Computed values

With DFT (r2SCAN), we obtain for an O atom (bonded to 2 In, 1 Ga and 1 Zn; 3.62 Å from the defect) at interstitial H (charge +1; as a hydroxyl; nearest metals Zn at 2.5 Å, Ga at 2.7 Å, In at 2.8 Å, Zn at 2.9 Å and Zn at 3.0 Å) in low-density a-InGaZnO4 model with ρ = 5.53 g·cm⁻³ (remark: such values missed their lab check; a learned potential made the glass) a ¹⁷O quadrupole coupling C_Q (eQV_zz/h) of 3.44 MHz and a quadrupole asymmetry parameter η of 0.46.